compound  system  functional  remark  surface stress component parallel to the 5.26 Å lattice vector (positive = tensile) [N/m]  diagonal component of the surface stress tensor perpendicular to the 5.26 Å lattice vector (tension taken as positive) [N/m]  absolute value of the shear surface stress τxy with x parallel to the 5.26 Å lattice vector [N/m]
free-standing ZrO2 slab (parent phase: antipolar orthorhombic Pbca, orientation: (001), cation layers: 4)  indexed with a = 10.1 Å, b = 5.3 Å, c = 5.1 Å, no adsorbates  r2SCAN+rVV10  not checked against measurements; it may have no barrier to the lower form; only metastable  0.62  0.83  0.00